Simulation summary

crystal	symmetry	case	theory	remark	hole eff. mass (directional harmonic avg.) [m_e]
BAl2P2As	No. 156	-	WC	-	0.316
Sn3Si3N8	C2	+1.5% uniaxial strain along [001], other dimensions held	hybrid DFT (HSE06)	doubtful	1.547